| Compound | Functional | Remark | Density of states within about 0.4 eV of the Fermi energy [states/eV per atom] |
|---|---|---|---|
| Ni$_{3}$Pb$_{2}$Se$_{2}$ shandite | DFT-PBEsol | doubtful | 0.499 |